{"formula": "Si3N4/Al0.25Ga0.75N system (polar Al0.25Ga0.75N orientations)", "case": "N dangling bond (backed by two Si) (charge +1; 3.4 Å into the amorphous Si3N4 from the interface at the N face (000-1) of Al0.25Ga0.75N; nearest its centre are N at 0.0 Å, N at 1.5 Å and Si at 1.8 Å) in a stack", "xc": "PBEsol on HSE06 geometries", "remark": "atoms' shifts narrowly missed their lab check; one small model of the interface; the defect has rebonded away from its first site", "defect-induced initial-state N 1s CLS of a single atom at 3.3 Å from the centre of the defect [eV]": 0.57, "defect-induced initial-state Si 2p CLS of a single atom at 3.3 Å from the centre of the defect [eV]": 0.20, "defect-induced initial-state N 1s CLS of a single atom at 3.5 Å from the centre of the defect [eV]": 0.28}
{"formula": "Al2O3 on Al0.25Ga0.75N(0001)", "case": "interstitial H (charge -1; 4.8 Å into the Al0.25Ga0.75N from the interface at the N face (000-1) of Al0.25Ga0.75N; nearest its centre are H at 0.0 Å, Al at 1.7 Å and Ga at 1.8 Å) in a stack", "xc": "PBEsol on HSE06 geometries", "remark": "atoms' shifts narrowly missed their lab check; one small model of the interface; the glass has partly ordered", "initial-state N 1s core-electron binding energy shift (ΔCEBE) induced by the defect on one atom lying 2.4 Å from its centre, the lower in value of 2 classes at that radius [eV]": -0.79, "defect-induced ΔEB(N 1s) (initial state, one atom 2.4 Å from the defect center, higher of 2 distinct values there) [eV]": -0.68, "defect-induced initial-state Ga 2p CLS of a single atom at 2.6 Å from the centre of the defect [eV]": -0.34, "defect-induced initial-state Ga 2p binding-energy shift averaged over 2 atoms 2.7 Å from the defect center [eV]": -0.34, "defect-induced initial-state Al 2p CLS of a single atom at 3.7 Å from the centre of the defect [eV]": -0.46, "defect-induced initial-state N 1s CLS of a single atom at 3.7 Å from the centre of the defect [eV]": -0.35}
{"formula": "monoclinic ZrO2(010) sandwiched between TiN(001) electrodes with an excess of 5.5 O atoms/nm²", "case": "F on N's site (in the electrode's outer plane; nearest its centre are F at 0.0 Å, Ti at 2.2 Å and Ti at 2.3 Å) in a stack", "xc": "PBEsol on r2SCAN geometries", "remark": "atoms' shifts narrowly missed their lab check; one small model of the interface", "initial-state N 1s binding-energy shift caused by the defect, mean over 2 atoms 2.9 Å from the defect's centre, the 3rd highest in value of 3 sorts there [eV]": -0.11, "initial-state N 1s shift from the defect for the 2nd highest-valued of 3 atom sorts at 2.9 Å from the defect's centre, averaged over 3 atoms [eV]": 0.05, "defect-induced N 1s core-level binding energy shift (initial-state approximation, single atom at 2.9 Å from the defect centre, highest-valued of 3 groups there) [eV]": 0.12, "defect-induced initial-state O 1s CLS of a single atom at 3.0 Å from the centre of the defect [eV]": -0.06, "initial-state N 1s core-electron binding energy shift (ΔCEBE) induced by the defect on one atom lying 3.1 Å from its centre, the lower in value of 2 classes at that radius [eV]": -0.06, "defect-induced ΔEB(N 1s) (initial state, one atom 3.1 Å from the defect center, higher of 2 distinct values there) [eV]": 0.09}
{"formula": "TaN(001)/amorphous HfO2/TaN(001) with an excess of 4.8 O atoms nm⁻²", "case": "interstitial N (1.6 Å into the amorphous HfO2 from the electrode's outer plane; nearest its centre are N at 0.0 Å, Ta at 1.9 Å and Ta at 2.0 Å) in a stack", "xc": "PBEsol on r2SCAN geometries", "remark": "atoms' shifts narrowly missed their lab check; one small model of the interface; the stack has a lower, rebuilt form; includes a wider rearrangement of the stack", "defect-induced ΔEB(N 1s) (initial state, one atom 2.7 Å from the defect center, higher of 2 distinct values there) [eV]": -0.70, "defect-induced initial-state O 1s CLS of a single atom at 2.8 Å from the centre of the defect [eV]": -0.23, "defect-induced initial-state O 1s CLS of a single atom at 3.0 Å from the centre of the defect [eV]": 0.05, "defect-induced initial-state N 1s CLS of a single atom at 3.1 Å from the centre of the defect [eV]": -0.43, "defect-induced initial-state O 1s CLS of a single atom at 3.4 Å from the centre of the defect [eV]": -0.08, "defect-induced initial-state Hf 4f CLS of a single atom at 3.4 Å from the centre of the defect [eV]": -0.06}